First-principles data

* amorphous SiBCN with 8% H and one added Zn atom, q = +2 e, Fermi level in mid-gap, arithmetic mean over the global-minimum sites of the cells: PBEsol on r2SCAN geometries (remark: not checked against measurements; the glass is a bond-switching model; charge or spin leaves the guest in some cells; the guest binds to a flaw of the glass in some cells; the glass settled further in some cells; this method may prefer other sites) incorporation energy with respect to bulk Zn 1.09 eV, E_sol vs. isolated Zn atom -0.50 eV
* lanthanum- and titanium-doped Pca2_1 Hf₀.₅Zr₀.₅O₂ with the two dopants on 12.5% and 6.25% of the cation sites respectively and 3.12% of the O sites vacant for charge compensation, fully relaxed, one Hf₁₃Zr₁₃La₄Ti₂O₆₂ special quasirandom structure (SQS), single-domain, x_1 along the long axis and x_3 along P, with P referenced to fluorite: PBEsol (remark: not checked against measurements; functionals disagree widely) piezoelectric modulus d33 0.0 pm/V, effective piezoelectric coefficient d33,f of a clamped film along c -0.04 pm/V
* amorphous indium gallium zinc oxide with an atomic ratio of In:Ga:Zn = 4:1:1, In atom (bonded to 6 O; 2.75 Å from the defect) at interstitial H (charge -1; as a hydroxyl; nearest metals In at 2.5 Å, In at 2.7 Å, In at 2.8 Å, In at 3.2 Å and In at 3.3 Å): r2SCAN (remark: not checked against measurements; a learned potential made the glass; metals trap two of the electrons, and in HSE06 such forms are almost never as stable as charge +1; includes a lasting rearrangement of the glass; without the cell's charged background, about 0.2 eV higher per unit of positive charge; with the core hole its sign may differ) initial-state In 1s core-level binding energy shift relative to the In average in the defect-free film 0.10 eV, initial-state In 1s core-level binding energy shift relative to the same atom in the defect-free structure 0.02 eV
* initially bare Au(111), after adsorbing 20.6 O per nm², removal of one surface atom as Au(g), 0.87 nm² cell: RPBE//r2SCAN+rVV10 (remark: not checked against measurements; a rebuilt layer, which a real surface needn't reach; an upper bound; its electronic state is in doubt) energy cost of removal at the easiest site found, with any ligands abstracted from the surface 3.04 eV
* CHOH adsorbed on the Rh(211) surface precovered with 2.8 × 10^14 CH₂CHCH₂/cm², lateral cell area: 1.07 nm²: rev-vdW-DF2 (remark: this method missed its lab check on clean surfaces; an adsorbed state may be short-lived) ΔΔE_ads vs. clean surface (positive = weaker binding) 0.42 eV
* gaseous ZrClI, name: chloroiodozirconium: binary-encounter-Bethe (BEB) theory on G0W0 levels//ωB97X-D3(BJ) (remark: not checked against measurements) electron-impact ionization rate constant (Maxwellian EEDF, T_e = 2 eV) 1.1e-15 m³/s, electron-impact ionization rate constant (Maxwellian EEDF, T_e = 3 eV) 6.6e-15 m³/s, electron-impact ionization rate constant (Maxwellian EEDF, T_e = 5 eV) 3.3e-14 m³/s, electron-impact ionization rate constant (Maxwellian EEDF, T_e = 10 eV) 1.4e-13 m³/s
* solid Fe(C9H11O)(C5H5) (C9H11O has SMILES CCCC([O-])=C1C=CC=C1), molecular crystal, space group P212121, 4 formula units per primitive cell: r2SCAN+rVV10//rev-vdW-DF2 (remark: the same calculation in rev-vdW-DF2 missed its lab check on differences between like compounds) static-lattice sublimation energy 120.3 kJ mol⁻¹, sublimation enthalpy ΔH_sub at 298 K 115.1 kJ mol⁻¹
* amorphous indium gallium zinc oxide with an atomic ratio of In:Ga:Zn = 2:1:2, O atom (bonded to 1 In and 2 Zn at 1.94 to 2.07 Å), undefected host, quenched structure no. 5: r2SCAN with semicore states (remark: such values missed their lab check; a learned potential made the glass) electric quadrupole coupling constant C_Q of the O-17 nucleus -2.18 MHz